DFT results

According to OFR2, CoAgCu4 (space group P4mm, No. 99) has a density of states N(E) averaged over approximately EF ± 0.4 eV of 0.539 states/eV per atom, a spin polarisation near the Fermi level of -43.30 % and a maximum atom-resolved spin moment of 1.678 Bohr magnetons.

At the r2SCAN+D4 level, Zn2GaNO2 (space group Cmc21) shows an effective mass of electrons of 0.19 m_0.

According to r2SCAN+D3(BJ), a sheet of Na2UI6 (space group R-3) (1 layer) has an ionization energy of 6.22 eV.

At the DFT-HSE06 level, the (110) surface plane of Cs5AgBr4 (space group I4/mmm, No. 139) (film thickness 7.2 Å) shows an ionization energy of 3.73 eV.

According to HISS, HfNiZn11 (space group P-1, No. 2) has a density of states N(E) averaged over approximately EF ± 0.4 eV of 0.223 states/eV per atom.

At the r2SCAN+rVV10 level, Rh3Te8 (space group R-3, No. 148) shows a density of states N(E) averaged over approximately EF ± 0.4 eV of 0.327 states/eV per atom.

According to DFT-HSE06, the neutral point defect Ca_Pd in Ca3Pd2 (space group R-3, No. 148) (supercell size: 30 atoms, chemical potential limit: Pd-rich) (remark: doubtful: it includes the strain energy of another functional's geometry) has a formation energy of 4.44 eV.

According to DFT-r2SCAN, Sc9Bi3CN2 (space group P-3m1, No. 164) has an E_form of -1.03 eV/atom.

At the PBEsol+D3(BJ) level, the (001) surface of InAlTe3 (space group P21/c) (11.1 Å film) shows an EA of 4.17 eV.

At the DFT-r2SCAN level, the point defect Au_Ir (14-fold site) in Sc2Ir5P2 (space group P4/mmm, No. 123) (on 1 of 20 sublattice sites) shows a cell length a of 4.020 Å, a unit-cell edge length c of 8.427 Å, an average distance from the dopant site to its 14 nearest neighbors of 2.908 Å and a relative variation of the volume per atom of 0.660 %.

According to AM05, Rh3In2S2 (space group R-3m, No. 166) has an atomic volume of 17.4 Å³/atom.

At the r2SCAN+rVV10 level, ordered InGa0.5Al0.5S3 (space group C2/c, No. 15) shows a direction-averaged hole mass mh (harmonic mean) of 1.992 m_0.